{"compound": "Be-for-Zr substitution in amorphous Ru50Zr50", "system": "arithmetic mean over sites", "method": "r2SCAN", "remark": "this method missed its lab check; a learned potential made the glass; only 1 site gave a value; sites were chosen for an easy hop of the host's atom", "relative activation energy for vacancy hopping vs Zr (barrier difference less binding) [eV]": 0.05}
{"compound": "Bi-for-Zr substitution in amorphous Zr41Si11N48", "system": "arithmetic mean over sites", "method": "r2SCAN", "remark": "not checked against measurements; a learned potential made the glass; some hops end in hardly any well; some hops differ from the host atom's; sites were chosen for an easy hop of the host's atom", "relative activation energy for vacancy hopping vs Zr (barrier difference less binding) [eV]": -0.72}